crystal	space group	method	result
ZrCoNi4	F-43m	r2SCAN	root-mean-square Fermi velocity 3.03 10⁵ m/s; plasma frequency along a 3.43 eV; plasma frequency along b 3.43 eV; plasma frequency along c 3.43 eV
Mo4Si7	P-4c2	r2SCAN	root-mean-square Fermi velocity 2.44 10⁵ m/s; plasma frequency along a 2.45 eV; plasma frequency along b 2.45 eV; plasma frequency along c 1.46 eV
B2 CoSi	-	r2SCAN	root-mean-square Fermi velocity 5.56 10⁵ m/s; plasma frequency along a 4.88 eV; plasma frequency along b 4.88 eV; plasma frequency along c 4.88 eV
CoAl4	Cmmm	r2SCAN	root-mean-square Fermi velocity 7.83 10⁵ m/s; plasma frequency along a 5.84 eV; plasma frequency along b 3.62 eV; plasma frequency along c 4.31 eV
ThNiCu2	R-3m	r2SCAN	root-mean-square Fermi velocity 2.64 10⁵ m/s; plasma frequency along a 3.08 eV; plasma frequency along b 3.08 eV; plasma frequency along c 2.50 eV
ZrCo2Si2	Pbcm	r2SCAN	root-mean-square Fermi velocity 2.60 10⁵ m/s; plasma frequency along a 2.45 eV; plasma frequency along b 3.20 eV; plasma frequency along c 2.33 eV
Ti3TaNi12	P-6m2	r2SCAN	root-mean-square Fermi velocity 2.81 10⁵ m/s; plasma frequency along a 1.81 eV; plasma frequency along b 1.81 eV; plasma frequency along c 2.64 eV
ZrFeAl	Imma	r2SCAN	root-mean-square Fermi velocity 3.83 10⁵ m/s; plasma frequency along a 3.81 eV; plasma frequency along b 2.77 eV; plasma frequency along c 4.06 eV
C15 HfMo2	-	r2SCAN	root-mean-square Fermi velocity 6.14 10⁵ m/s; plasma frequency along a 5.13 eV; plasma frequency along b 5.13 eV; plasma frequency along c 5.13 eV
PaNi5	P6/mmm	r2SCAN	root-mean-square Fermi velocity 2.20 10⁵ m/s; plasma frequency along a 2.91 eV; plasma frequency along b 2.91 eV; plasma frequency along c 3.71 eV
Nb2IrAl3	P63/mmc	r2SCAN	root-mean-square Fermi velocity 3.18 10⁵ m/s; plasma frequency along a 2.59 eV; plasma frequency along b 2.59 eV; plasma frequency along c 3.56 eV
Ru5OsAl7	I4mm	r2SCAN	root-mean-square Fermi velocity 5.07 10⁵ m/s; plasma frequency along a 6.57 eV; plasma frequency along b 6.57 eV; plasma frequency along c 2.81 eV
ε-Fe5Al8	-	r2SCAN	root-mean-square Fermi velocity 1.23 10⁵ m/s; plasma frequency along a 1.05 eV; plasma frequency along b 1.05 eV; plasma frequency along c 1.05 eV
TiNiCu2	Pmmn	r2SCAN	root-mean-square Fermi velocity 3.15 10⁵ m/s; plasma frequency along a 4.78 eV; plasma frequency along b 3.18 eV; plasma frequency along c 2.92 eV
BaCo2Si2	P21/c	r2SCAN	root-mean-square Fermi velocity 2.54 10⁵ m/s
Ti3TaAl8	Imm2	r2SCAN	root-mean-square Fermi velocity 4.15 10⁵ m/s; plasma frequency along a 3.74 eV; plasma frequency along b 3.44 eV; plasma frequency along c 2.90 eV
Ti3W2NiCu3	I4mm	r2SCAN	root-mean-square Fermi velocity 3.77 10⁵ m/s
CoBe	Pm-3m	r2SCAN	root-mean-square Fermi velocity 4.53 10⁵ m/s; plasma frequency along a 7.27 eV; plasma frequency along b 7.27 eV; plasma frequency along c 7.27 eV
Ni3Si	Pm-3m	r2SCAN	root-mean-square Fermi velocity 1.66 10⁵ m/s; plasma frequency along a 1.96 eV; plasma frequency along b 1.96 eV; plasma frequency along c 1.96 eV
L10 CoPt	-	r2SCAN	root-mean-square Fermi velocity 6.00 10⁵ m/s; plasma frequency along a 7.26 eV; plasma frequency along b 7.26 eV; plasma frequency along c 6.38 eV
LuPtAl	Pnma	r2SCAN	root-mean-square Fermi velocity 5.33 10⁵ m/s; plasma frequency along a 4.26 eV; plasma frequency along b 4.21 eV; plasma frequency along c 3.17 eV
Co3RuAl4	R-3m	r2SCAN	root-mean-square Fermi velocity 6.61 10⁵ m/s; plasma frequency along a 4.63 eV; plasma frequency along b 4.63 eV; plasma frequency along c 3.99 eV
Ru3Si	P4/mmm	r2SCAN	root-mean-square Fermi velocity 5.28 10⁵ m/s; plasma frequency along a 6.28 eV; plasma frequency along b 6.28 eV; plasma frequency along c 4.93 eV
ReRh	Pbcm	r2SCAN	root-mean-square Fermi velocity 4.35 10⁵ m/s; plasma frequency along a 4.65 eV; plasma frequency along b 4.48 eV; plasma frequency along c 5.18 eV
ZrMnAl	Imma	r2SCAN	root-mean-square Fermi velocity 3.23 10⁵ m/s; plasma frequency along a 3.70 eV; plasma frequency along b 2.86 eV; plasma frequency along c 3.25 eV
MnP-type NiSi	Pnma	r2SCAN	root-mean-square Fermi velocity 7.44 10⁵ m/s; plasma frequency along a 5.71 eV; plasma frequency along b 5.49 eV; plasma frequency along c 5.06 eV
TbY3Al8	R3m	r2SCAN	root-mean-square Fermi velocity 3.97 10⁵ m/s; plasma frequency along a 3.56 eV; plasma frequency along b 3.56 eV; plasma frequency along c 3.51 eV
MoIr2	Pnma	r2SCAN	root-mean-square Fermi velocity 4.53 10⁵ m/s; plasma frequency along a 4.44 eV; plasma frequency along b 3.31 eV; plasma frequency along c 3.57 eV
Ta3MoNi2	Fmm2	r2SCAN	root-mean-square Fermi velocity 2.94 10⁵ m/s; plasma frequency along a 3.69 eV; plasma frequency along b 3.06 eV; plasma frequency along c 3.24 eV
TiCoCu2	Pmmn	r2SCAN	root-mean-square Fermi velocity 2.95 10⁵ m/s; plasma frequency along a 2.60 eV; plasma frequency along b 2.69 eV; plasma frequency along c 2.63 eV
Ru2VGa	Fm-3m	r2SCAN	root-mean-square Fermi velocity 4.16 10⁵ m/s; plasma frequency along a 2.13 eV; plasma frequency along b 2.13 eV; plasma frequency along c 2.13 eV
Mn5Co6Si	Immm	r2SCAN	root-mean-square Fermi velocity 2.36 10⁵ m/s; plasma frequency along a 2.65 eV; plasma frequency along b 2.59 eV; plasma frequency along c 2.47 eV